Simulation summary

strontium calcium titanium oxide SrCaTi2O6 (space group Cmcm, orthorhombic)
functional: r²SCAN
V/N: 11.6 Å3/atom